DFT results

TaNbP2 in Imm2, +0.75% uniaxial strain along [010] | PBE | energy relative to the unstrained cell: 0.719 meV/atom | uniaxial stress, positive in tension: 1.946 GPa
Ni2ZnGa in Pmm2, +1.5% uniaxial strain along [001], other dimensions held | PBE | mean distance to the nearest neighbour: 2.510 Å | shortest distance from Ga to its first shell of neighbours: 2.486 Å | longest distance from Ga to its first shell of neighbours: 3.036 Å